Ar randomly substituted for Ru in RuAl (Pm-3m, cubic) (Ru-site fraction 12%, overall site fraction 6.1/100) was studied in DFT (PBEsol) (remark: many defects may have changed form on relaxing), where its root mean square deviation (RMSD) of atomic positions from the lattice sites equals 0.22 Å and its largest eigenvalue of the strain tensor relative to the volume-matched perfect crystal, in any cell, accurate to within 2 points equals 1.6 %.